First-principles data

When monoclinic In<sub>2</sub>CuSn (space group P2<sub>1</sub>/m) is calculated with GGA-PBE, the theoretical electronic band gap is 0.00 eV.
When monoclinic AgPSe<sub>2</sub> (space group C2/m) is calculated with MACE-MPA-0 (machine-learned potential) (remark: doubtful: it relaxed to a cell whose proportions differ from the given one's by over 8%), the volume is 24.1 A^3/atom.
We ran DFT-LDA on trigonal Sc<sub>3</sub>InGa<sub>2</sub>N<sub>6</sub> (space group P3m1) and found that its electron band mass is 0.44 m0.
When rhombohedral Fe<sub>3</sub>SO<sub>6</sub> (space group R3) is calculated with r²SCAN, the a-axis lattice constant is 5.244 angstrom, the lattice constant c is 15.04 angstrom, the volumetric mass density is 4.110 g/cm^3, the mean nearest-neighbour distance is 1.754 angstrom, the shortest Fe–X distance (X in the first shell) is 1.813 angstrom and the maximum distance from Fe to its first-shell neighbors is 2.135 angstrom.